Relaxed structures from a DFT study of CCOH adsorbed on Ir(100)

They can include metastable forms and reference structures, such as a clean host or a free molecule. Learned potentials proposed many of the starting structures, and made any amorphous part.

A slab (C2HIr80O), relaxed in rev-vdW-DF2 with the first 48 atoms held:
84
Lattice="10.9144 0 0 0 10.9144 0 0 0 25" pbc="T T F"
Ir 0 0 6
Ir 2.729 0 6
Ir 5.457 0 6
Ir 8.186 0 6
Ir 0 2.729 6
Ir 2.729 2.729 6
Ir 5.457 2.729 6
Ir 8.186 2.729 6
Ir 0 5.457 6
Ir 2.729 5.457 6
Ir 5.457 5.457 6
Ir 8.186 5.457 6
Ir 0 8.186 6
Ir 2.729 8.186 6
Ir 5.457 8.186 6
Ir 8.186 8.186 6
Ir 1.364 1.364 7.929
Ir 4.093 1.364 7.929
Ir 6.822 1.364 7.929
Ir 9.55 1.364 7.929
Ir 1.364 4.093 7.929
Ir 4.093 4.093 7.929
Ir 6.822 4.093 7.929
Ir 9.55 4.093 7.929
Ir 1.364 6.822 7.929
Ir 4.093 6.822 7.929
Ir 6.822 6.822 7.929
Ir 9.55 6.822 7.929
Ir 1.364 9.55 7.929
Ir 4.093 9.55 7.929
Ir 6.822 9.55 7.929
Ir 9.55 9.55 7.929
Ir 0 0 9.859
Ir 2.729 0 9.859
Ir 5.457 0 9.859
Ir 8.186 0 9.859
Ir 0 2.729 9.859
Ir 2.729 2.729 9.859
Ir 5.457 2.729 9.859
Ir 8.186 2.729 9.859
Ir 0 5.457 9.859
Ir 2.729 5.457 9.859
Ir 5.457 5.457 9.859
Ir 8.186 5.457 9.859
Ir 0 8.186 9.859
Ir 2.729 8.186 9.859
Ir 5.457 8.186 9.859
Ir 8.186 8.186 9.859
Ir 1.364 1.364 11.831
Ir 4.094 1.369 11.828
Ir 6.822 1.364 11.805
Ir 9.55 1.37 11.828
Ir 1.364 4.087 11.818
Ir 4.087 4.098 11.806
Ir 6.822 4.102 11.812
Ir 9.556 4.098 11.807
Ir 1.364 6.82 11.814
Ir 4.091 6.817 11.813
Ir 6.822 6.816 11.818
Ir 9.552 6.817 11.813
Ir 4.085 9.541 11.813
Ir 6.822 9.537 11.813
Ir 9.558 9.541 11.813
Ir 1.364 9.555 11.822
Ir -0.001 2.736 13.642
Ir 2.73 2.736 13.642
Ir 0.002 5.457 13.638
Ir 2.727 5.457 13.638
Ir 5.448 5.46 13.637
Ir 8.195 5.461 13.637
Ir 0.001 8.181 13.638
Ir 2.728 8.181 13.638
Ir 5.452 8.17 13.636
Ir 8.191 8.17 13.636
Ir 2.73 10.907 13.641
Ir 10.913 10.907 13.641
Ir 5.444 2.744 13.739
Ir 8.2 2.745 13.739
Ir 5.46 10.875 13.7
Ir 8.183 10.875 13.699
C 6.823 1.857 14.853
C 6.82 0.48 15.236
O 6.82 0.036 16.5
H 6.814 9.971 16.48

A slab (C2HIr80O), relaxed in rev-vdW-DF2 with the first 48 atoms held:
84
Lattice="10.9144 0 0 0 10.9144 0 0 0 25" pbc="T T F"
Ir 0 0 6
Ir 2.729 0 6
Ir 5.457 0 6
Ir 8.186 0 6
Ir 0 2.729 6
Ir 2.729 2.729 6
Ir 5.457 2.729 6
Ir 8.186 2.729 6
Ir 0 5.457 6
Ir 2.729 5.457 6
Ir 5.457 5.457 6
Ir 8.186 5.457 6
Ir 0 8.186 6
Ir 2.729 8.186 6
Ir 5.457 8.186 6
Ir 8.186 8.186 6
Ir 1.364 1.364 7.929
Ir 4.093 1.364 7.929
Ir 6.822 1.364 7.929
Ir 9.55 1.364 7.929
Ir 1.364 4.093 7.929
Ir 4.093 4.093 7.929
Ir 6.822 4.093 7.929
Ir 9.55 4.093 7.929
Ir 1.364 6.822 7.929
Ir 4.093 6.822 7.929
Ir 6.822 6.822 7.929
Ir 9.55 6.822 7.929
Ir 1.364 9.55 7.929
Ir 4.093 9.55 7.929
Ir 6.822 9.55 7.929
Ir 9.55 9.55 7.929
Ir 0 0 9.859
Ir 2.729 0 9.859
Ir 5.457 0 9.859
Ir 8.186 0 9.859
Ir 0 2.729 9.859
Ir 2.729 2.729 9.859
Ir 5.457 2.729 9.859
Ir 8.186 2.729 9.859
Ir 0 5.457 9.859
Ir 2.729 5.457 9.859
Ir 5.457 5.457 9.859
Ir 8.186 5.457 9.859
Ir 0 8.186 9.859
Ir 2.729 8.186 9.859
Ir 5.457 8.186 9.859
Ir 8.186 8.186 9.859
Ir 1.36 1.358 11.805
Ir 4.089 1.365 11.829
Ir 6.831 1.356 11.812
Ir 9.554 1.363 11.813
Ir 1.354 4.093 11.811
Ir 4.094 4.093 11.807
Ir 6.835 4.093 11.815
Ir 9.556 4.093 11.817
Ir 1.36 6.828 11.806
Ir 4.088 6.821 11.829
Ir 6.831 6.83 11.812
Ir 9.554 6.823 11.812
Ir 1.37 9.55 11.818
Ir 4.093 9.55 11.83
Ir 6.816 9.55 11.821
Ir 9.552 9.55 11.813
Ir 2.722 0.001 13.642
Ir 5.465 0.002 13.642
Ir 8.204 2.721 13.635
Ir 10.912 2.72 13.636
Ir 8.203 5.465 13.635
Ir 10.911 5.467 13.636
Ir 0 8.188 13.637
Ir 2.722 8.186 13.641
Ir 5.465 8.184 13.641
Ir 8.19 8.188 13.637
Ir 0 10.913 13.637
Ir 8.19 10.912 13.637
Ir 2.71 2.712 13.739
Ir 5.499 2.733 13.704
Ir 2.71 5.476 13.739
Ir 5.497 5.453 13.702
C 3.592 4.096 14.849
C 4.974 4.086 15.232
O 5.484 4.089 16.478
H 4.755 4.117 17.132

A slab (C2HIr80O), relaxed in rev-vdW-DF2 with the first 48 atoms held:
84
Lattice="10.9144 0 0 0 10.9144 0 0 0 25" pbc="T T F"
Ir 0 0 6
Ir 2.729 0 6
Ir 5.457 0 6
Ir 8.186 0 6
Ir 0 2.729 6
Ir 2.729 2.729 6
Ir 5.457 2.729 6
Ir 8.186 2.729 6
Ir 0 5.457 6
Ir 2.729 5.457 6
Ir 5.457 5.457 6
Ir 8.186 5.457 6
Ir 0 8.186 6
Ir 2.729 8.186 6
Ir 5.457 8.186 6
Ir 8.186 8.186 6
Ir 1.364 1.364 7.929
Ir 4.093 1.364 7.929
Ir 6.822 1.364 7.929
Ir 9.55 1.364 7.929
Ir 1.364 4.093 7.929
Ir 4.093 4.093 7.929
Ir 6.822 4.093 7.929
Ir 9.55 4.093 7.929
Ir 1.364 6.822 7.929
Ir 4.093 6.822 7.929
Ir 6.822 6.822 7.929
Ir 9.55 6.822 7.929
Ir 1.364 9.55 7.929
Ir 4.093 9.55 7.929
Ir 6.822 9.55 7.929
Ir 9.55 9.55 7.929
Ir 0 0 9.859
Ir 2.729 0 9.859
Ir 5.457 0 9.859
Ir 8.186 0 9.859
Ir 0 2.729 9.859
Ir 2.729 2.729 9.859
Ir 5.457 2.729 9.859
Ir 8.186 2.729 9.859
Ir 0 5.457 9.859
Ir 2.729 5.457 9.859
Ir 5.457 5.457 9.859
Ir 8.186 5.457 9.859
Ir 0 8.186 9.859
Ir 2.729 8.186 9.859
Ir 5.457 8.186 9.859
Ir 8.186 8.186 9.859
Ir 1.362 1.366 11.841
Ir 4.084 1.382 11.845
Ir 6.823 1.363 11.814
Ir 9.56 1.372 11.823
Ir 1.362 4.091 11.841
Ir 4.083 4.075 11.845
Ir 6.823 4.094 11.814
Ir 9.56 4.085 11.823
Ir 1.365 6.818 11.809
Ir 4.101 6.816 11.804
Ir 6.824 6.82 11.811
Ir 9.547 6.817 11.806
Ir 1.365 9.553 11.809
Ir 4.101 9.556 11.804
Ir 6.824 9.551 11.811
Ir 9.547 9.555 11.806
Ir 5.501 2.728 13.645
Ir 8.184 2.729 13.636
Ir 2.737 5.502 13.635
Ir 5.466 5.465 13.639
Ir 8.183 5.464 13.638
Ir 10.905 5.493 13.639
Ir 0.002 8.186 13.631
Ir 2.73 8.186 13.631
Ir 5.456 8.186 13.631
Ir 8.189 8.186 13.631
Ir 2.737 10.869 13.635
Ir 5.466 10.906 13.639
Ir 8.183 10.908 13.639
Ir 10.906 10.879 13.639
Ir 2.859 2.729 13.815
Ir 10.796 2.729 13.786
C 1.174 2.73 15.147
C 2.409 2.726 15.706
H 3.904 2.716 16.836
O 2.926 2.721 16.912
